DFT results

Compound  Symmetry  Functional  Result  lab value
Cs24Pr7CrO24  No. 8  r2SCAN0  density 4.94 g/cm³; energy above competing phases 85 meV/atom  -
InSiTe3(0001) surface  No. 162  r2SCAN+rVV10  semilocal ionisation energy 5.36 eV; semilocal electron affinity 4.72 eV  -
Na2ZnGe2S6  No. 9  HSE06  calculated least direct gap 3.49 eV  band gap 3.25 eV
scandium vanadate(1 1 1) surface  No. 63  r2SCAN+U  surface energy 0.8 J/m2  -
Ti4ON4(0 0 1) surface  No. 87  r2SCAN+rVV10  work function 3.5 eV  -
Hf4TaN4  No. 87  LDA  formation energy -1.8 eV/atom  -
BaCaMoF7(0 1 0) surface  No. 14  r2SCAN+U  surface energy 0.6 J/m2  -
PbMg16Ti7O32(0 0 1) surface  No. 5  r²SCAN  surface energy 1.2 J/m2  -